Computed values

α-cristobalite SiO2(101) with 2.4 OSiMe3 and 2.4 OH per nm², C atom (in a molecule with no bond to the surface; bonded to 2 H and 2 C) of intact adsorbed EtCOOH, coverage 0.61 per nm² by r2SCAN ΔSCF on r2SCAN+rVV10 geometries (remark: its lab check passed, but had no case like this; one of several forms of this termination; at best metastable, as a reacted form is lower) → C 1s core ionization energy (relative to the vacuum level of the surface with no adsorbate, calibrated using one experimental peak) 290.44 eV
Ge(100)-(2×1):H,OH with one of each on every dimer and all OH along the same edge of the row, C atom (in C8H24N4Ta; bonded to 3 H and N; one of 8 alike) of the adsorbed product of the step O-H* + Ta(NMe2)5 → O-Ta(NMe2)4* + HNMe2, coverage = 0.78/nm2 by PBEsol ΔSCF on r2SCAN+rVV10 geometries (remark: its lab check passed, but had no case like this; the product may have lower forms) → C 1s core ionization energy (relative to the vacuum level of the surface with no adsorbate, calibrated using one experimental peak) 290.15 eV
clean (001) face of TiSi₂ in the C54 structure, C atom (bonded to H, 2 C and Hf, and to Ti of the surface) of intact adsorbed HfCp(NMe2)3, coverage = 0.64/nm2 by RPBE ΔSCF on r2SCAN+rVV10 geometries (remark: its lab check passed, but had no case like this; the thin slab distorts; the surface is metastable, as it has a lower form; partly dissociated, with a bond stretched by over 18%; at best metastable, as a reacted form is lower) → C 1s core-level binding energy relative to EF (calibrated against one experimental peak) 284.33 eV
bare TiN(100), C atom (in C4H10N; bonded to 2 H, N and C; one of 2 alike) of the adsorbed product of the step SiH2(NEt2)2 → SiH2(NEt2)* + NEt2*, coverage 0.86 per nm² by PBEsol ΔSCF on r2SCAN+rVV10 geometries (remark: its lab check passed, but had no case like this; the program warned about the relaxation's electronic state; the product may have lower forms; the hole is probably overscreened in this small cell) → C 1s core-level binding energy relative to EF (calibrated against one experimental peak) 286.18 eV
dimer-reconstructed Si₀.₅Ge₀.₅(100) bearing OH on Si and H on Ge in all dimers, in an alternating left-right pattern along the row, C atom (in C6H18N3Ti; bonded to 3 H and N; one of 6 alike) of the adsorbed product of the step O-H* + Ti(NMe2)4 → O-Ti(NMe2)3* + HNMe2, coverage = 0.82/nm2 by PBEsol ΔSCF on r2SCAN+rVV10 geometries (remark: its lab check passed, but had no case like this; one random arrangement of the alloy; the product may have lower forms) → C 1s core ionization energy (relative to the vacuum level of the surface with no adsorbate, calibrated using one experimental peak) 290.06 eV
bare Rh(111), C atom (in a molecule with no bond to the surface; bonded to 2 H, C and Ga; one of 3 alike) of intact adsorbed GaEt3, coverage 1.01 per nm² by RPBE ΔSCF on r2SCAN+rVV10 geometries (remark: its lab check passed, but had no case like this; at best metastable, as a reacted form is lower; a charge-transfer final state, so the main line may lie higher) → C 1s core-level binding energy relative to EF (calibrated against one experimental peak) 283.58 eV
Ru(0001) with 1 ML of H in fcc sites, C atom (in C16H41HfN4, which has no bond to the surface; bonded to 3 H and C; one of 8 alike) of reacted Hf(NEt2)4 (turned into C16H41HfN4 (with H from the slab, with no bond to the surface)), coverage = 0.63/nm2 by r2SCAN ΔSCF on r2SCAN+rVV10 geometries (remark: its lab check passed, but had no case like this; other products may be lower; the hole is probably overscreened in this small cell) → C 1s core-level binding energy relative to EF (calibrated against one experimental peak) 285.23 eV
a-Al₂O₃ (7.2 OH/nm²), C atom (in C12H31MoN4; bonded to N and 3 C; one of 2 alike) of reacted Mo(NtBu)2(NMe2)2 (turned into C12H31MoN4 (with H from the slab, on O)), coverage = 0.45/nm2 by PBEsol ΔSCF on r2SCAN+rVV10 geometries (remark: its lab check passed, but had no case like this; one small patch, and a learned potential made the glass; the surface is metastable, as it has a lower form; other products may be lower) → C 1s core ionization energy (relative to the vacuum level of the surface with no adsorbate, calibrated using one experimental peak) 291.55 eV
F-covered AlN(0001) (3 F per 4 topmost Al), C atom (in C3H9Si; bonded to 3 H and Si; one of 3 alike) of reacted SiMe3Cl (split into C3H9Si (on F) and Cl (on Al)), coverage = 1.00/nm2 by HSE06 ΔSCF on r2SCAN+rVV10 geometries (remark: its lab check passed, but had no case like this; the slab has an unscreened polarization field; the slab's own field lowers the top's lines by roughly 0.55 eV against the substrate's; other products may be lower) → C 1s core ionization energy (relative to the vacuum level of the surface with no adsorbate, calibrated using one experimental peak) 289.36 eV
hydroxyl-terminated wurtzite ZnO(0001) with bridging OH at a surface density of 5.6 nm⁻², C atom (in C4H10Ga; bonded to 3 H and C; one of 2 alike) of reacted GaEt3 (split into C4H10Ga (on O) and C2H5 (on Zn)), coverage = 0.92/nm2 by PBEsol ΔSCF on r2SCAN+rVV10 geometries (remark: its lab check passed, but had no case like this; the slab has an unscreened polarization field; the slab's own field lowers the top's lines by roughly 0.2 eV against the substrate's; other products may be lower) → C 1s core ionization energy (relative to the vacuum level of the surface with no adsorbate, calibrated using one experimental peak) 288.04 eV
clean Ir(111), C atom (in C2H5Ga; bonded to 3 H and C) of reacted GaEt3 (split into C2H5Ga (on Ir) and 2 × C2H5 (on Ir)), coverage = 0.98/nm2 by r2SCAN ΔSCF on r2SCAN+rVV10 geometries (remark: its lab check passed, but had no case like this; other products may be lower; a charge-transfer final state, so the main line may lie higher) → C 1s core-level binding energy relative to EF (calibrated against one experimental peak) 284.46 eV
(0001) face of beta-Si₃N₄ bearing 6.0 NH₂ and 6.0 NH species per square nanometre, C atom (in C5H4F3O2, which has no bond to the surface; bonded to 3 F and C) of reacted trifluoroacetylacetone (enol) (split into C5H4F3O2 (with no bond to the surface) and H (on N)), coverage = 0.67/nm2 by HSE06 ΔSCF on r2SCAN+rVV10 geometries (remark: its lab check passed, but had no case like this; other products may be lower; less sure, as electrons probably drifted into a level that the hole pulls down) → C 1s core ionization energy (relative to the vacuum level of the surface with no adsorbate, calibrated using one experimental peak) 296.31 eV
amorphous HfO2 between Ti3AlC(001) electrodes, added C atom (bonded to 3 Ti at 2.07 to 2.22 Å, 2 Al at 2.11 to 2.17 Å and 1 Hf at 2.30 Å; 0.4 Å outside the electrode's outer plane) at C on O's site (0.4 Å outside the electrode's outer plane) in a stack by LAK ΔSCF on r2SCAN geometries (remark: atoms' shifts narrowly missed their lab check; one small model of the interface; includes a wider rearrangement of the stack; atoms move off their sites; the stack's own moments are left out) → Fermi-level-referenced C 1s binding energy (calibrated with one measured line) 282.59 eV, C 1s CLS vs. the average BE in the defect-free electrode interior 0.48 eV
bare diamond(100), with symmetric dimers (2×1), C atom (in C8H23HfN4; bonded to 3 H and N; one of 7 alike) of reacted Hf(NMe2)4 (split into C8H23HfN4 (on C) and H (on C)), coverage 0.99 per nm² by r2SCAN ΔSCF on r2SCAN+rVV10 geometries (remark: its lab check passed, but had no case like this; other products may be lower) → C 1s core ionization energy (relative to the vacuum level of the surface with no adsorbate, calibrated using one experimental peak) 291.06 eV, ΔBE(C 1s) vs. the substrate peak 0.11 eV, C 1s initial-state shift vs. the substrate line -1.06 eV, final-state relaxation term in BE(C 1s) − BE(substrate C 1s) 1.17 eV
SiO₂/Si(001) interface, added C atom (bonded to 3 H at 1.09 Å and 1 Si at 1.83 Å; 2.7 Å into the amorphous SiO2 from the interface) at a Si dangling bond (backed by three O) with added CH3 (charge 0; 2.8 Å into the amorphous SiO2 from the interface) in a stack by r2SCAN ΔSCF on HSE06 geometries (remark: atoms' shifts narrowly missed their lab check; one small model of the interface) → C 1s BE (vs. Si VBM, calibrated to one measured peak) 283.75 eV
clean (1̄11) face of ZrO₂ in the monoclinic phase, C atom (in C9H21O3Ti; bonded to H, O and 2 C; one of 3 alike) of reacted Ti(OiPr)4 (split into C9H21O3Ti (on O and Zr) and C3H7O (on Zr)), coverage = 0.56/nm2 by PBEsol ΔSCF on r2SCAN+rVV10 geometries (remark: its lab check passed, but had no case like this; other products may be lower) → C 1s core ionization energy (relative to the vacuum level of the surface with no adsorbate, calibrated using one experimental peak) 291.57 eV